First-principles data

compound; space group; system; functional; remark; result
PbSnTe₂; R3m, rhombohedral; -; WC; -; computed bandgap 0.39 eV
YLuCr₂O₈; I4̄m2, tetragonal; superlattice with 1/1 periodicity; r2SCAN; -; net spin moment 0.17 μB/atom
Ta₂RhAuCo₂Cd₂; P4̄m2, tetragonal; superlattice with 1/1 periodicity; PBEsol; -; "density of states within about 0.4 eV of the Fermi energy 0.642 states/eV per atom; spin polarization near EF -2.07 %; maximum site-projected spin moment 0.913 Bohr magnetons"
Ta₄FeCo; I422, tetragonal; -; PBEsol; -; formation energy -0.21 eV per atom
TaNbCSe₂; -; atomically thin sheet; r²SCAN+D3(BJ); doubtful; density of states within about 0.2 eV of the Fermi energy 0.227 states/eV per atom
BaSrMgZnN; Pmm2, orthorhombic; superlattice with 2/2 periodicity; r2SCAN; -; formation energy -0.34 eV per atom
ordered CuIn₀.₅Ga₀.₅O₂; R3̄m, rhombohedral; superlattice with 1/1 periodicity; RS-DDH; -; computed bandgap 2.16 eV
TaCo₂; Fd3̄m, cubic; -; PBEsol; -; formation energy -0.26 eV per atom